Computed values

With phonons alone in r²SCAN, at 300 K, we obtain for HfNbBi2 [P21/m] an electronic mean free path ℓ at room temperature calculated with r²SCAN of 16.4 nm. Calculations on ScWC2 [R-3m] with phonons alone in r²SCAN, at 300 K yield an electronic mean free path ℓ at room temperature calculated with r²SCAN of 1.6 nm. With phonons alone in r²SCAN, at 300 K, we obtain for Ni3PtZn4 [I4/mmm] an electronic mean free path ℓ at room temperature calculated with r²SCAN of 27.2 nm. With phonons alone in r²SCAN, at 300 K, we obtain for BaCu9Zn4 [I4/mcm] an electronic mean free path ℓ at room temperature calculated with r²SCAN of 9.0 nm.